First-principles data

Within TASK, v_Al[0] (site 2 of 4) in monoclinic Ga4Al4N7P (space group Cm, #8) (32-atom cell) (remark: doubtful: a label or description may not fit the structure that was computed) is found to have a M_tot per cell of 0.383 Bohr magnetons and a maximum site-projected spin moment of 0.237 Bohr magnetons.